formula & system & method & remark & result \\
\hline
uncovered (0001) surface of beta-phase Si3N4 & etch step *Si + *NH2 + HCl(g) → *Si-Cl + NH3(g) (HCl turning NH2 into NH3; once the site has reacted with 2 HCl), 1.50 nm² cell & RPBE//r²SCAN+rVV10 & not checked against measurements; the surface is metastable, as it has a lower form & energy barrier from the adsorbed reactants to the transition state 0.58 eV; E(TS) − E(separated reactants) 0.44 eV; reverse activation energy relative to the adsorbed products 1.97 eV; overall reaction barrier, taken as the greatest climb from any state to a later one on the energy profile including desorption 1.10 eV \\
clean TiN(100) surface & reaction HfCp2Me2 → Hf(C5H5)Me2* + C5H5* (HfCp2Me2 = bis(cyclopentadienyl)dimethylhafnium), 1.16 nm² cell & r²SCAN+rVV10 & this method missed its lab check on barriers & E_a from the adsorbed state 1.28 eV; apparent barrier (transition state vs. separated reactants) 0.28 eV \\
pristine Cu(111) & reaction AcOH → C2H3O2* + H* (by C-H scission; AcOH = acetic acid), 0.88 nm² cell & optB88-vdW//r²SCAN+rVV10 & r2SCAN+rVV10 missed its lab check on barriers & E_a from the adsorbed state 1.45 eV; apparent barrier (transition state vs. separated reactants) 0.92 eV \\
clean GaP(110) surface & reaction SiH4(g) → SiH3* + H* (dissociative adsorption; SiH3 goes to the P atom and H to the Ga atom) at two bonded surface atoms (bare Ga and bare P), 1.25 nm² cell & RPBE//r²SCAN+rVV10 & r2SCAN+rVV10 missed its lab check on barriers & E_a (from the adsorbed state) 1.26 eV; ΔE‡ relative to separated reactants 1.38 eV; E_a,rev 1.58 eV; overall reaction barrier, taken as the largest uphill energy difference from any earlier to any later state 1.38 eV \\